| compound | symmetry | system | method | remark | result |
|---|---|---|---|---|---|
| Ti3N | Cmmm | on the lattice of Ti3O | DFT-HSE06 | - | electronic density of states near the Fermi level (within about 0.2 eV) 0.393 states/eV per atom; ⟨v_F⟩ 4.217 10⁵ m/s |
| Nb5Zn | P-62m | on the lattice of Zr5Zn | OFR2 | - | electronic density of states near the Fermi level (within about 0.2 eV) 1.420 states/eV per atom |
| Ti2Pd3 | C2/m | - | DFT-PBEsol | - | electronic density of states near the Fermi level (within about 0.2 eV) 1.035 states/eV per atom |
| TiPdAu | I4mm | - | SCAN | - | electronic density of states near the Fermi level (within about 0.2 eV) 0.423 states/eV per atom; ⟨v_F⟩ 4.307 10⁵ m/s |
| Ba2IrZnO6 | Fm-3m | - | vdW-DF-cx | not the ground state | electronic density of states near the Fermi level (within about 0.2 eV) 0.433 states/eV per atom; DOS spin polarization near E_F 29.27 %; maximum local spin moment 1.213 Bohr magnetons |
| ZrTiAs | I4/mmm | at 15 GPa | rMS-RPBEl | - | electronic density of states near the Fermi level (within about 0.2 eV) 0.476 states/eV per atom |
| Mg3SnSe4 | P4/mmm | on the lattice of Mg3SnS4 | DFT-PBEsol | - | electronic density of states near the Fermi level (within about 0.2 eV) 0.033 states/eV per atom |
| W2AuPd3 | Pmm2 | - | DFT (LDA) | - | electronic density of states near the Fermi level (within about 0.2 eV) 0.533 states/eV per atom |
| TiRhPdAg | Pmmm | on the lattice of ZrRhPdAg | HSE12 | - | electronic density of states near the Fermi level (within about 0.2 eV) 0.170 states/eV per atom; ⟨v_F⟩ 4.711 10⁵ m/s |
| Pd5Ge | C2/m | - | BEEF-vdW | - | electronic density of states near the Fermi level (within about 0.2 eV) 0.631 states/eV per atom |
| B1 HfN | - | +3.6% shear strain between [001] and [110] | DFT-PBEsol | - | electronic density of states near the Fermi level (within about 0.2 eV) 0.292 states/eV per atom; ⟨v_F⟩ 11.05 10⁵ m/s; E(ε) − E(0) 5.979 meV/atom; τ 4.564 GPa |
| HfSb2 | P4/nmm | - | MS1 | - | electronic density of states near the Fermi level (within about 0.2 eV) 0.367 states/eV per atom |
| PbSi2CGe2 | P3m1 | +3% biaxial strain in the (11-20) plane, other dimensions held | DFT-r2SCAN | - | electronic density of states near the Fermi level (within about 0.2 eV) 0.062 states/eV per atom; E(ε) − E(0) 21.84 meV/atom; half-trace of the in-plane stress tensor (compression negative) 5.308 GPa |
| SrGa3Si | I4mm | - | DFT-r2SCAN | doubtful | electronic density of states near the Fermi level (within about 0.2 eV) 0.213 states/eV per atom |
| GeSSe | P21/m | - | PBEsol+SOC | - | electronic density of states near the Fermi level (within about 0.2 eV) 0.112 states/eV per atom |
| Si3C | C2/m | - | r2SCAN-L | - | electronic density of states near the Fermi level (within about 0.2 eV) 0.244 states/eV per atom |
| Ni2B | I4/mcm | at 1.5 GPa | AM05 | - | electronic density of states near the Fermi level (within about 0.2 eV) 0.607 states/eV per atom |
| CaCu4In | F-43m | +1.5% uniaxial strain along [001], other dimensions held | v2-sregTM | - | electronic density of states near the Fermi level (within about 0.2 eV) 0.472 states/eV per atom |
| BaMgPd2Zn2 | P-3m1 | -0.5% biaxial strain in the (11-20) plane | DFT-HSE06 | - | electronic density of states near the Fermi level (within about 0.2 eV) 0.332 states/eV per atom; E(ε) − E(0) 0.193 meV/atom; half-trace of the in-plane stress tensor (compression negative) -0.367 GPa |
| ZrNbFe2 | P4/mmm | - | rMS-RPBEl | - | electronic density of states near the Fermi level (within about 0.2 eV) 0.647 states/eV per atom; ⟨v_F⟩ 4.182 10⁵ m/s; DOS spin polarization near E_F 51.06 %; maximum local spin moment 1.236 Bohr magnetons |
| ordered Hf0.5Ti0.5Se2 | P2/m | - | DFT (LDA) | - | electronic density of states near the Fermi level (within about 0.2 eV) 0.263 states/eV per atom |
| BaLa2O2 | I4/mmm | on the lattice of BaY2O2 | DFT-PBEsol | - | electronic density of states near the Fermi level (within about 0.2 eV) 1.139 states/eV per atom; intraband plasma frequency ω_p (isotropic average) 2.128 eV; ħω_p,ab 2.310 eV; ω_p ∥ c 1.707 eV; (ρλ)_avg over directions 21.93 10⁻¹⁶ Ω m²; ρλ perpendicular to the c-axis 19.57 10⁻¹⁶ Ω m² |
| Ta4Au | I4/m | +1% biaxial strain in the (110) plane | DFT-r2SCAN | - | electronic density of states near the Fermi level (within about 0.2 eV) 0.836 states/eV per atom; E(ε) − E(0) 2.961 meV/atom; half-trace of the in-plane stress tensor (compression negative) 2.617 GPa |
| ScNi4Cd | F-43m | on the lattice of ScNi4Zn | DFT-PBEsol | - | electronic density of states near the Fermi level (within about 0.2 eV) 0.661 states/eV per atom; intraband plasma frequency ω_p (isotropic average) 3.880 eV; (ρλ)_avg over directions 11.74 10⁻¹⁶ Ω m² |
| AgCu2I4 | P-42m | +1.2% biaxial strain in the (001) plane | DFT-HSE06 | doubtful: the k-mesh, or the interpolation on it, may be too coarse | electronic density of states near the Fermi level (within about 0.2 eV) 0.785 states/eV per atom |
| CuSn | P2_1/m | - | DFT-HSE06 | - | electronic density of states near the Fermi level (within about 0.2 eV) 0.281 states/eV per atom; ⟨v_F⟩ 12.07 10⁵ m/s |
| Zr2S | P63/mmc | -0.75% uniaxial strain along [0001] | DFT-HSE06 | - | electronic density of states near the Fermi level (within about 0.2 eV) 0.305 states/eV per atom; E(ε) − E(0) 0.862 meV/atom; uniaxial stress (+ tensile, − compressive) -1.817 GPa |
| MoCu | P4/mmm | on the lattice of MoIr | DFT-r2SCAN | - | electronic density of states near the Fermi level (within about 0.2 eV) 0.825 states/eV per atom; ⟨v_F⟩ 4.833 10⁵ m/s |
| LiRu | P-6m2 | - | AM05 | - | electronic density of states near the Fermi level (within about 0.2 eV) 0.847 states/eV per atom; ⟨v_F⟩ 5.247 10⁵ m/s; intraband plasma frequency ω_p (isotropic average) 8.012 eV; ħω_p,ab 9.804 eV; ω_p ∥ c 0.577 eV; (ρλ)_avg over directions 5.408 10⁻¹⁶ Ω m² |
| ordered W0.375Mo0.625 | Im-3m | on the lattice of Nb3Mo5 | DFT-PBEsol | - | electronic density of states near the Fermi level (within about 0.2 eV) 0.572 states/eV per atom |
| B19 TiPd | Pmma | - | HISS | - | electronic density of states near the Fermi level (within about 0.2 eV) 0.756 states/eV per atom; ⟨v_F⟩ 4.457 10⁵ m/s |
| Eu2Pd4AsP3 | Amm2 | - | DFT-HSE06 | - | electronic density of states near the Fermi level (within about 0.2 eV) 0.314 states/eV per atom; DOS spin polarization near E_F 6.64 %; maximum local spin moment 6.909 Bohr magnetons |